compound & symmetry & case & theory & remark & result \\
\hline
Zr3Ti3Ga2 & P-6m2, hexagonal & - & r2SCAN meta-GGA & doubtful: the average over energy may be far from the value at the Fermi level itself, and can even change the other way & average DOS within approximately ±0.2 eV of the Fermi level 0.776 states/eV per atom \\
PdHF6 & C2/m & - & rev-vdW-DF2 & - & average DOS within approximately ±0.2 eV of the Fermi level 0.809 states/eV per atom \\
Hf3TiPt6 & Amm2, orthorhombic & - & r2SCAN meta-GGA & - & average DOS within approximately ±0.2 eV of the Fermi level 0.474 states/eV per atom \\
A15 Cr3Ge & - & +1% uniaxial strain along [111] & DFT (PBEsol) & - & average DOS within approximately ±0.2 eV of the Fermi level 0.755 states/eV per atom; energy difference ΔE with respect to the unstrained lattice 1.065 meV atom⁻¹; axial stress under uniaxial loading (tensile positive) 3.331 GPa \\
CoPt6In & P4/mmm, tetragonal & -0.5% biaxial strain in the (001) plane & r2SCAN meta-GGA & not the ground state & average DOS within approximately ±0.2 eV of the Fermi level 0.759 states/eV per atom; electron spin polarization in an energy window around EF 3.94 %; max. atomic spin moment ms 2.354 μ_B; energy difference ΔE with respect to the unstrained lattice 0.692 meV atom⁻¹; mean in-plane stress (negative in compression) -1.370 GPa \\
Y5NiTe4 & I4/m, tetragonal & on the lattice of Y5NiSe4 & DFT (PBEsol) & - & average DOS within approximately ±0.2 eV of the Fermi level 0.604 states/eV per atom; isotropic shear modulus μ (Hill approximation) 47.10 GPa; isotropic Young's modulus in the Voigt–Reuss–Hill (VRH) scheme 125.8 GPa; C11 250.5 GPa; C12 90.35 GPa; C13 39.49 GPa \\
V7Sn & I4/mmm, tetragonal & - & HISS & - & average DOS within approximately ±0.2 eV of the Fermi level 0.734 states/eV per atom \\
W2S3 & P21/m, monoclinic & +1% biaxial strain in the (001) plane & DFT (PBEsol) & - & average DOS within approximately ±0.2 eV of the Fermi level 0.389 states/eV per atom; energy difference ΔE with respect to the unstrained lattice 1.970 meV atom⁻¹; mean in-plane stress (negative in compression) 2.126 GPa \\